Simulation summary

Task: estimate the r2SCAN meta-GGA result for RbRh₂P₂ (I4/mmm, #139).
Answer: net magnetization 0.00 μ_B/atom

Q: What does r2SCAN meta-GGA give for Mg3Ta6O11 (P-3m1)?
A: The net magnetization is 0.00 μ_B/atom.

Task: estimate the r2SCAN meta-GGA result for NaCu(SO4)F (C2/c).
Answer: net magnetization 0.00 μ_B/atom

Task: estimate the r²SCAN+U result for Na₃UF₇ (P4₁, #76) (remark: the magnetic order is undecided).
Answer: net magnetization 0.18 μ_B/atom